Computed values

[LAK + Landauer transport] N at the Σ11 (113)[1-10] symmetric tilt grain boundary in fcc Cu, interstitial, 4.72 solute atoms per nm² (remark: the same calculation in r2SCAN missed its lab check on pure metals' clean boundaries; may not be converged): specific resistance added to the clean boundary's = 0.729 fΩ m², specific resistance = 0.796 fΩ m², mean electron reflection probability = 47.4 %, Landauer conductance per area = 0.5955 ×10¹⁵ S/m²
[r2SCAN + Landauer transport] interstitial C impurity at the (1 -4 0)/(-10 -2 7) asymmetric Σ51 boundary, 48.9°, in bcc Mo, site ranked 2 of 123 from the most stable by a learned potential, 0.81 solute atoms per nm² (remark: this method missed its lab check on pure metals' clean boundaries): specific resistance added to the clean boundary's = -0.033 fΩ m², specific resistance = 0.986 fΩ m², mean electron reflection probability (incident from the (1 -4 0) grain) = 55.6 %, mean electron reflection probability (incident from the (-10 -2 7) grain) = 53.4 %, Landauer conductance per area = 0.5522 ×10¹⁵ S/m²